We ran r²SCAN+rVV10 on In3AsP2 [Cc] (at a temperature of 300 K) and found that its lattice thermal conductivity within one 100 nm grain (a) is 7.2 W/(m K), its lattice thermal conductivity within one 100 nm grain (b) is 6.5 W/(m K) and its lattice thermal conductivity within one 100 nm grain (c) is 7.3 W/(m K). When alpha-ruthenium tetraphosphide is calculated with HSE06 with spin–orbit coupling, the undoped Seebeck coefficient with scattering by density of states (900 K) is 379 μV/K. When boron phosphide (BP) [R-3m] is calculated with r2SCAN meta-GGA, the rms displacement at 298 K (B, c) is 0.062 Å, the rms displacement at 298 K (B, perpendicular to c) is 0.061 Å, the rms displacement at 298 K (P, c) is 0.053 Å and the rms displacement at 298 K (P, perpendicular to c) is 0.053 Å. We ran r2SCAN meta-GGA on cubic titanium(IV) sulfide (remark: has imaginary modes; may be too low, without LO-TO splitting) and found that its highest phonon frequency is 394 cm-1. We ran r2SCAN meta-GGA on Sr(AsF6)F [P-1] and found that its energy above hull is 0.0 meV/atom, its cohesive energy is 4.19 eV/atom and its density is 3.94 g/cm³. We ran r²SCAN+rVV10 on CsFeS2 [Immm] and found that its rms displacement along one axis at 0 K (Cs) is 0.051 Å, its rms displacement along one axis at 0 K (Fe) is 0.049 Å and its rms displacement along one axis at 0 K (S) is 0.062 Å. We ran r2SCAN meta-GGA on α-OsP4 [P21/c] and found that its rms displacement along one axis at 298 K (Os) is 0.048 Å and its rms displacement along one axis at 298 K (P) is 0.058 Å. When MgMnGa2O6 [R3] is calculated with r²SCAN+U and HSE06, the electronic permittivity is 4.50, the ionic permittivity is 8.35, the refractive index is 2.12, the birefringence is 0.046, the reflectance below the gap is 0.129 and the electronic polarisability is 12.4 Å³ per formula unit.